Calculated properties

[ωB97M-V//r²SCAN+rVV10] α-cristobalite SiO2(101) with 4.9 single silanols per nm², reaction O-VO(OiPr)2* + H2O → O-V(OH)2(OiPr)2* (addition across a double bond; following O-H* + VO(OiPr)3 → O-VO(OiPr)2* + iPrOH; the grafted V is bonded to one O of the surface), 1.63 nm² cell (remark: not checked against measurements; a higher saddle may lie on the way): surface reaction barrier from the adsorbed reactant, E_act = 1.43 eV, saddle-point energy relative to the separated reactants = 0.77 eV, barrier for the reverse reaction = 0.22 eV